Computed values

orthorhombic V12NiSi3 in Pmmm by DFT-r2SCAN -> principal EFG component Vzz at the Ni site -1.58 ×10²¹ V/m², EFG asymmetry (Ni) 0.08, modulus of the nickel nuclear quadrupole coupling e²Qq/h 6.20 MHz, highest Ni NQR frequency 3.10 MHz
tetragonal Mg2TaPt9 in P4/mmm by DFT-r2SCAN -> compression modulus 226 GPa
monoclinic Ta6CoRu5 in C2/m by DFT-r2SCAN -> absolute local spin moment on Co including SOC 1.58 μ_B
rhombohedral Sc4NiAu2Zn in R-3m by DFT-r2SCAN -> ρλ along the worst axis 14.0 ×10⁻¹⁶ Ω m²
Rb4Mg3SnCl12 in Im-3m by r2SCAN+rVV10 -> energy above the convex hull 33 meV atom⁻¹, E_coh per atom 3.52 eV atom⁻¹, ρ_calc 2.98 g/cc, ΔEf with SOC -2.118 eV atom⁻¹
orthorhombic Ca2MgPtAl3Ge2 in Amm2 by DFT-r2SCAN -> average Bader charge of Ca 1.33 e, average Bader charge of Mg 1.60 e, average Bader charge of Pt -3.88 e, average Bader charge of Al 1.38 e, average Bader charge of Ge -2.26 e
tetragonal HfCo2Si2 in I4/mmm by DFT-r2SCAN -> average atomic basin volume of hafnium from Bader analysis 13.2 Å³, average atomic basin volume of cobalt from Bader analysis 12.8 Å³, average atomic basin volume of silicon from Bader analysis 13.3 Å³
tetragonal ScFeCoB2 in I-4m2 by DFT-r2SCAN -> Fe local moment 2.09 μ_B, Co local moment 0.75 μ_B, B local moment -0.07 μ_B
C10H14CoN8O2 in P-1 by r2SCAN+rVV10 -> bulk-to-shear modulus ratio 2.33, longitudinal elastic wave velocity (vl) 4.05 km/s, transverse sound velocity 2.12 km/s, average sound speed v_avg 2.37 km/s, Debye temperature 332 K, lower limit of lattice thermal conductivity 1.0 W/m-K
hexagonal ErCuIn in P-62m by DFT-r2SCAN -> erbium 5d occupation number per atom 2.2, erbium 5d band centre (filled states only, Fermi level at zero) -2.21 eV, copper 3d occupation number per atom 9.7, copper 3d band centre (filled states only, Fermi level at zero) -3.36 eV, indium 5s occupation number per atom 1.1, indium 5s band centre (filled states only, Fermi level at zero) -6.00 eV
orthorhombic ordered Na0.5Li1.5Ge in Pnma by DFT-r2SCAN -> NN Ge–Ge separation 2.38 Å, NN Li–Li separation 2.59 Å, distance between the nearest lithium and germanium atoms 2.68 Å, distance between the nearest sodium and germanium atoms 3.03 Å
KZr2Se6 in Immm by r2SCAN+rVV10 -> electronic density of states at the Fermi level N(EF) 0.074 per eV per atom
rhombohedral Y3Ag4AsS8 in R-3m by r2SCAN with spin–orbit coupling -> spin splitting of the valence band 0.00 meV, linear spin-splitting coefficient for holes 0.00 eV Å, spin-orbit-induced spin splitting in the conduction band 0.00 meV, spin-splitting coefficient α for conduction electrons 0.00 eV Å
Ce2ThSi6 in P6/mmm by DFT-r2SCAN -> formation enthalpy -0.66 eV atom⁻¹
monoclinic K2InPuCl6 in P21/c by r2SCAN+U -> modulus of the indium nuclear quadrupole coupling e²Qq/h 31.3 MHz, highest In NQR frequency 5.05 MHz
Ni2CrSe3 in P21/m by r2SCAN+rVV10 -> magnetization M 0.00 μ_B/atom